Computed values

compound & space group & case & theory & volume [Å³/atom] \\
\hline
CoPt3Ni4 & Imm2 & (100) plane strained biaxially by -1% & EAM (force field) & 12 \\